First-principles data

Compound	Symmetry	Case	Functional	Remark	Result	lab value
AgLa2P2O	#12	(110) face, 8.0 Å thick	HSE06 hybrid DFT	-	calculated lowest direct band-gap energy E_dir 1.331 eV	-
Ge2Si5	#12	-	HSE06 hybrid DFT	-	calculated lowest direct band-gap energy E_dir 1.197 eV	-
ZnSnO2	#6	(010) face, 11.9 Å thick	HSE03	-	calculated lowest direct band-gap energy E_dir 1.920 eV	-
AgIn2SbTe2	Cmc21	(100) surface, 13.7 Å film	HSE06 hybrid DFT	-	calculated lowest direct band-gap energy E_dir 0.861 eV	-
RhLaAsO	#129	(100) face, 8.2 Å thick	HSE06 hybrid DFT	doubtful	calculated lowest direct band-gap energy E_dir 0.701 eV	-
CuSrP	#187	(11-20) face, 14.1 Å thick	HSE06 hybrid DFT	doubtful	calculated lowest direct band-gap energy E_dir 0.436 eV	-
Bi2BaF12	#2	two-dimensional structure, number of layers: 1	HSE06+D3(BJ)	-	calculated lowest direct band-gap energy E_dir 5.248 eV	-
Al2MgGeO6	#15	(110) face, 12.5 Å thick	r2SCAN meta-GGA	-	calculated lowest direct band-gap energy E_dir 2.475 eV	-
orthorhombic AlAgO2	-	(100) face, 13.4 Å thick	HSE06 hybrid DFT	-	calculated lowest direct band-gap energy E_dir 2.395 eV	-
orthorhombic PbCaO3	-	(100) face, 8.9 Å thick	HISS	-	calculated lowest direct band-gap energy E_dir 2.239 eV	-
Bi2Sb2Ga2Te9	C2/m	sheet, 1 layer	HISS	-	calculated lowest direct band-gap energy E_dir 0.915 eV	-
ordered MgS0.5Se0.5	#59	(010) face, 5.3 Å thick	optB86b-vdW	-	calculated lowest direct band-gap energy E_dir 2.466 eV	-
AlCsTe2	#15	-	r2SCAN meta-GGA	-	calculated lowest direct band-gap energy E_dir 2.729 eV	-
CdCN2	#122	(110) face, 3.4 Å thick	HSE06 hybrid DFT	-	calculated lowest direct band-gap energy E_dir 4.421 eV	-
InMgCsAs2	#12	-	N12-SX	-	calculated lowest direct band-gap energy E_dir 1.370 eV	-
GeSb2Te4	#160	-	r2SCAN meta-GGA	-	calculated lowest direct band-gap energy E_dir 0.272 eV	-
SnMgO2	#40	-	HSE06 hybrid DFT	-	calculated lowest direct band-gap energy E_dir 3.219 eV	-
Sb6SeTe8	#12	two-dimensional structure, number of layers: 1	HISS	-	calculated lowest direct band-gap energy E_dir 1.279 eV; direction-averaged hole mass mh (harmonic mean) 0.229 m0	-
NbSe2Br2	#12	-	HISS+SOC	-	calculated lowest direct band-gap energy E_dir 2.264 eV; direction-averaged hole mass mh (harmonic mean) 1.613 m0	-
Al2Ga3P3Sb2	#160	(11-20) face, 8.1 Å thick	DFT-LDA	-	calculated lowest direct band-gap energy E_dir 1.215 eV	-
Sr3SSe2	#164	(11-20) face, 10.8 Å thick	DFT-LDA	-	calculated lowest direct band-gap energy E_dir 1.694 eV	-
SrPb2O2Cl2	C2/m	sheet, 2 layers	DFT-LDA	-	calculated lowest direct band-gap energy E_dir 2.621 eV	-
Ca3N2	#164	(11-20) face, 5.8 Å thick	HSEsol	-	calculated lowest direct band-gap energy E_dir 1.309 eV	bulk Ca3N2 (α, anti-bixbyite, Ia-3): band gap = 1.55 eV
CuGa2AsSe2	Cmc21	(010) surface, 6.8 Å film	HSEsol	-	calculated lowest direct band-gap energy E_dir 1.885 eV	-
In2Al3P5	C2	-	HSE06 hybrid DFT	-	calculated lowest direct band-gap energy E_dir 2.837 eV	-
ZnCaSbH	#166	(11-20) face, 6.5 Å thick	HSE06 hybrid DFT	-	calculated lowest direct band-gap energy E_dir 1.545 eV	-
MgBaO2	#62	(010) face, 5.2 Å thick	r2SCAN meta-GGA	-	calculated lowest direct band-gap energy E_dir 2.447 eV	-
ScAgF4	P21/c	(110) surface, 9.7 Å film	DFT (PBEsol)	-	calculated lowest direct band-gap energy E_dir 2.344 eV	-
Zr2N2O	#139	(100) face, 6.0 Å thick	HISS	-	calculated lowest direct band-gap energy E_dir 4.101 eV	-
TlHCl2	#11	two-dimensional structure, layer count 3	r2SCAN+rVV10	-	calculated lowest direct band-gap energy E_dir 3.721 eV	-
Cd2MgSTe2	#44	(010) face, 19.9 Å thick	HISS	-	calculated lowest direct band-gap energy E_dir 2.431 eV	-
Li2RbF3	#139	-	HSE06 hybrid DFT	-	calculated lowest direct band-gap energy E_dir 9.479 eV	-